HSE predicts that SrY2O4 (space group Pnma) has a ΔH$_f$ of -3.44 eV per atom.
r²SCAN gives CCr$_2$Rh$_4$ (space group P$\bar{3}$m1, no. 164) a ΔH$_f$ of -0.01 eV per atom.